Calculated properties

an In dangling bond (backed by two P and one O) near the interface of Al2O3 on In-terminated InP(001), 0.4 Å into the InP from interface 2, the lower cation-terminated (001) face of InP against Al2O3, total charge 0, reaction: among the atoms of In• + HF, a step that breaks In-O, In-O, Al-O and O-H and forms In-O, In-O, In-O and O-H
functional: HISS
remark: one path at one site in one model; a more direct path may be much lower; not checked against measurements
transition-state energy, ETS, with the bare neutral dangling bond and HF in the gas phase as the energy zero: 0.51 eV

Si₂N₂O on (001) silicon, Si dangling bond (backed by three Si, a centre of the Pb family) near the interface, 0.8 Å into the Si from interface 1, total charge 0, reaction: Si• + HF → Si-F + H
functional: HSE
remark: one path at one site in one model; the released atom ends up bonded, not free; an end point may not be fully relaxed; not checked against measurements
transition-state energy, ETS, with the bare neutral dangling bond and HF in the gas phase as the energy zero: 1.27 eV
EFS relative to neutral DB + HF(g): -0.57 eV
reaction energy for infinitely separated reactants and products: 0.61 eV

a Ge dangling bond (backed by two O and one Ge) near the interface of GeO2 on Ge(001) (model 2), 1.1 Å into the amorphous GeO2 from interface 1, total charge 0, reaction: Ge• + HF → Ge-F + H
functional: r²SCAN
remark: one path at one site in one model; a route with other bond changes is lower; an end point may not be fully relaxed; more than one step, with one saddle converged; not checked against measurements
transition-state energy, ETS, with the bare neutral dangling bond and HF in the gas phase as the energy zero: 1.43 eV

•Si≡O3 defect near the interface of SiO₂ on Si-strained Si₀.₅Ge₀.₅(001), 3.6 Å into the amorphous SiO2 from interface 2, total charge 0, reaction: Si• + HF → Si-F + H
functional: RPBE
remark: one path at one site in one model; the released atom ends up bonded, not free; more than one step, with one saddle converged; not checked against measurements
transition-state energy, ETS, with the bare neutral dangling bond and HF in the gas phase as the energy zero: 0.86 eV

a Si dangling bond (backed by three O) near the interface of SiO2 on Si(110), 4.3 Å into the amorphous SiO2 from interface 2, total charge 0, reaction: Si• + HF → Si-F + H
functional: r²SCAN
remark: one path at one site in one model; the released atom ends up bonded, not free; may include a change elsewhere in the stack; not checked against measurements
transition-state energy, ETS, with the bare neutral dangling bond and HF in the gas phase as the energy zero: 0.32 eV
reaction energy for infinitely separated reactants and products: -1.03 eV

unsaturated bond on a Si atom bonded to three C atoms, close to the interface of Al₂O₃ on 4H-SiC(0001), 0.8 Å into the 4H-SiC from interface 1, the Si face, (0001), of 4H-SiC against Al2O3, total charge 0, reaction: Si• + HF → Si-F + H
functional: HISS
remark: one path at one site in one model; a route with other bond changes is lower; not checked against measurements
transition-state energy, ETS, with the bare neutral dangling bond and HF in the gas phase as the energy zero: 0.75 eV

threefold-coordinated Ge atom bonded to two Ge and one O, close to the Al₂O₃/Ge(001) interface, 0.3 Å into the Ge from interface 2, the lower (001) face of Ge against Al2O3, total charge 0, reaction: Ge• + HF → Ge-F + H
functional: LC-ωPBE
remark: one path at one site in one model; the released atom ends up bonded, not free; not checked against measurements
transition-state energy, ETS, with the bare neutral dangling bond and HF in the gas phase as the energy zero: 0.14 eV
EFS relative to neutral DB + HF(g): 0.02 eV
reaction energy for infinitely separated reactants and products: 1.43 eV

an As dangling bond (backed by one As, one Ga and one In) near the interface of Al2O3 on As-terminated In0.5Ga0.5As(001), 1.4 Å into the In0.5Ga0.5As from interface 2, the lower As-terminated (001) face of In0.5Ga0.5As against Al2O3, total charge 0, reaction: among the atoms of As• + HF, a step that breaks As-H and forms As-H
functional: r²SCAN
remark: one path at one site in one model; a more direct path may be much lower; more than one step, with one saddle converged; not checked against measurements
transition-state energy, ETS, with the bare neutral dangling bond and HF in the gas phase as the energy zero: 0.49 eV

a Si dangling bond (backed by three N) near the interface of Si3N4 on the polar faces of GaN, 5.1 Å into the amorphous Si3N4 from interface 2, the N face, (000-1), of GaN against Si3N4, total charge 0, reaction: Si• + HF → Si-F + H
functional: r²SCAN+rVV10
remark: one path at one site in one model; a higher saddle may be missing; more than one step, with one saddle converged; not checked against measurements
transition-state energy, ETS, with the bare neutral dangling bond and HF in the gas phase as the energy zero: -0.35 eV

unsaturated bond on a Si atom bonded to three other Si atoms, close to the interface of Al₂O₃ on Si(001), 0.5 Å into the Si from interface 2, the lower (001) face of Si against Al2O3, total charge 0, reaction: Si• + HF → Si-F + H
functional: LC-ωPBE
remark: one path at one site in one model; the released atom ends up bonded, not free; an end point may not be fully relaxed; more than one step, with one saddle converged; not checked against measurements
transition-state energy, ETS, with the bare neutral dangling bond and HF in the gas phase as the energy zero: 0.56 eV

a Si dangling bond (backed by three Si) near the interface of HfO2 on Si(001), 0.6 Å into the Si from interface 1, the upper (001) face of Si against HfO2, total charge 0, reaction: among the atoms of Si• + HF, a step that breaks Si-Si, Hf-F and O-H and forms Si-F, Si-H and O-Hf
functional: RPBE
remark: one path at one site in one model; a more direct path may be much lower; an end point may not be fully relaxed; more than one step, with one saddle converged; not checked against measurements
transition-state energy, ETS, with the bare neutral dangling bond and HF in the gas phase as the energy zero: 1.13 eV

near-interface Si dangling bond with three N back-bonds at Si₃N₄ on both polar faces of Al₀.₂₅Ga₀.₇₅N, 5.1 Å into the amorphous Si3N4 from interface 2, the N face, (000-1), of Al0.25Ga0.75N against Si3N4, total charge 0, reaction: Si• + HF → Si-F + H
functional: r²SCAN
remark: one path at one site in one model; a higher saddle may be missing; more than one step, with one saddle converged; not checked against measurements
transition-state energy, ETS, with the bare neutral dangling bond and HF in the gas phase as the energy zero: -0.10 eV

near-interface Ga dangling bond with three N back-bonds at SiO₂ on both polar faces of Al₀.₂₅Ga₀.₇₅N, 0.6 Å into the Al0.25Ga0.75N from interface 1, the metal face, (0001), of Al0.25Ga0.75N against SiO2, total charge 0, reaction: among the atoms of Ga• + HF, a step that breaks O-H and forms O-H
functional: LC-ωPBE
remark: one path at one site in one model; a more direct path may be much lower; not checked against measurements
transition-state energy, ETS, with the bare neutral dangling bond and HF in the gas phase as the energy zero: 0.33 eV

threefold-coordinated Ga atom with one dangling bond and three N neighbours, near the interface between Al₂SiO₅ and GaN(0001), 0.9 Å into the GaN from interface 1, the Ga face, (0001), of GaN against Al2SiO5, total charge 0, reaction: Ga• + HF → Ga-F + H
functional: RPBE
remark: one path at one site in one model; not checked against measurements
transition-state energy, ETS, with the bare neutral dangling bond and HF in the gas phase as the energy zero: 2.01 eV
EFS relative to neutral DB + HF(g): 1.44 eV
reaction energy for infinitely separated reactants and products: 1.10 eV

threefold-coordinated Ga atom with one dangling bond and three N neighbours, near the interface between Al₂O₃ and Al₀.₂₅Ga₀.₇₅N(0001), 0.9 Å into the Al0.25Ga0.75N from interface 1, the Ga face, (0001), of Al0.25Ga0.75N against Al2O3, total charge 0, reaction: Ga• + HF → Ga-F + H
functional: r²SCAN+rVV10
remark: one path at one site in one model; the released atom ends up bonded, not free; not checked against measurements
transition-state energy, ETS, with the bare neutral dangling bond and HF in the gas phase as the energy zero: 0.82 eV
EFS relative to neutral DB + HF(g): 0.21 eV
reaction energy for infinitely separated reactants and products: 0.25 eV

threefold-coordinated Si with back bonds to one Ge, one O and one Si near the interface of HfO₂/SiO₂ on Si-strained Si₀.₇₅Ge₀.₂₅(001), 0.6 Å into the Si0.75Ge0.25 from interface 1, the upper (001) face of Si0.75Ge0.25 against SiO2, total charge 0, reaction: Si• + HF → Si-F + H
functional: HSE
remark: one path at one site in one model; the released atom ends up bonded, not free; an end point may not be fully relaxed; not checked against measurements
transition-state energy, ETS, with the bare neutral dangling bond and HF in the gas phase as the energy zero: 0.98 eV
EFS relative to neutral DB + HF(g): -0.82 eV
reaction energy for infinitely separated reactants and products: -0.01 eV